Relaxed structures from a DFT study of the gas-phase silylation Hf(N(CH3)2)4 + SiH2Cl2 → Hf(N(CH3)2)3(SiHCl2) + HN(CH3)2

They can include metastable forms and fragments. Learned potentials proposed many of the starting structures.

A free molecule (6 C, 2 Cl, 19 H, 1 Hf, 3 N and 1 Si atoms, singlet), relaxed in ωB97X-D3(BJ):
32
pbc="F F F"
Hf -0.09 -0.004 -0.081
C 2.15 1.181 -1.407
H 2.101 2.071 -2.061
H 1.738 0.343 -2.002
H 3.213 0.952 -1.204
N 1.384 1.368 -0.182
C 1.834 2.49 0.612
H 1.232 2.577 1.529
H 2.892 2.375 0.915
H 1.747 3.442 0.054
C 1.709 -2.531 -0.97
H 2.013 -3.327 -0.262
H 1.603 -2.996 -1.969
H 2.531 -1.8 -1.022
N 0.486 -1.885 -0.55
C -0.643 -2.797 -0.444
H -0.865 -3.293 -1.407
H -1.561 -2.248 -0.154
H -0.479 -3.582 0.319
C -1.73 -0.826 2.574
H -2.835 -0.793 2.618
H -1.429 -1.855 2.323
H -1.35 -0.605 3.59
N -1.208 0.104 1.598
C -1.554 1.491 1.877
H -2.648 1.646 1.9
H -1.167 2.159 1.082
H -1.133 1.842 2.839
Cl -2.542 2.665 -1.628
Si -1.761 0.779 -2.088
H -2.961 0.021 -2.543
Cl -0.675 1.038 -3.858

The reactants' complex (8 C, 2 Cl, 26 H, 1 Hf, 4 N and 1 Si atoms, singlet), relaxed in ωB97X-D3(BJ):
42
pbc="F F F"
Hf -0.166 -0.093 0.28
C -0.516 1.335 2.999
H -1.2 0.478 3.103
H 0.241 1.253 3.802
H -1.099 2.259 3.177
N 0.103 1.334 1.688
C 1.033 2.429 1.502
H 1.848 2.406 2.249
H 0.532 3.414 1.571
H 1.51 2.374 0.508
C -0.886 2.266 -1.662
H -0.408 2.418 -2.651
H -1.874 2.768 -1.699
H -0.28 2.798 -0.913
N -1.012 0.863 -1.326
C -1.838 0.152 -2.282
H -1.964 -0.901 -1.98
H -2.851 0.596 -2.361
H -1.4 0.161 -3.302
C 2.23 0.385 -1.76
H 3.175 0.034 -2.217
H 2.442 1.322 -1.227
H 1.506 0.595 -2.561
N 1.698 -0.622 -0.835
C 1.306 -1.813 -1.605
H 0.862 -2.574 -0.944
H 2.183 -2.273 -2.093
H 0.572 -1.551 -2.385
C -2.908 -0.684 0.989
H -2.76 0.408 0.905
H -3.683 -0.96 0.247
H -3.318 -0.883 1.998
N -1.658 -1.392 0.765
C -1.803 -2.826 0.87
H -0.842 -3.331 0.694
H -2.533 -3.218 0.134
H -2.156 -3.129 1.875
Cl 1.404 -1.871 1.632
Si 3.056 -1.014 0.516
H 3.222 0.441 0.72
H 3.785 -1.814 -0.501
Cl 4.448 -1.54 2.079

An intermediate (8 C, 2 Cl, 26 H, 1 Hf, 4 N and 1 Si atoms, singlet), relaxed in ωB97X-D3(BJ):
42
pbc="F F F"
Hf 0.274 0.254 -0.047
C 0.974 2.515 1.966
H 1.436 2.394 2.967
H 1.184 3.55 1.632
H -0.115 2.416 2.083
N 1.48 1.534 1.023
C 2.913 1.667 0.851
H 3.303 0.914 0.151
H 3.449 1.533 1.811
H 3.19 2.661 0.449
C 0.458 -2.796 0.357
H 0.453 -3.568 -0.439
H 0.917 -3.26 1.253
H -0.593 -2.571 0.603
N 1.16 -1.599 -0.06
C 2.517 -1.886 -0.474
H 2.543 -2.62 -1.305
H 3.021 -0.975 -0.832
H 3.127 -2.302 0.353
C -0.571 -1.454 -2.74
H -0.603 -2.378 -2.149
H 0.476 -1.234 -2.982
H -1.134 -1.61 -3.676
N -1.146 -0.349 -1.953
C -2.559 -0.615 -1.637
H -2.627 -1.403 -0.873
H -3.116 -0.934 -2.535
H -3.025 0.293 -1.24
C -0.923 -0.458 2.458
H -1.605 -1.291 2.72
H 0.093 -0.884 2.368
H -0.895 0.244 3.313
N -1.317 0.212 1.228
C -2.57 0.914 1.367
H -3.426 0.223 1.505
H -2.773 1.535 0.482
H -2.557 1.593 2.244
Cl 1.475 1.266 -2.17
Si 0.162 3.088 -1.62
H -1.126 0.485 -2.539
H -0.667 2.115 -0.688
Cl -1.257 2.784 -3.225
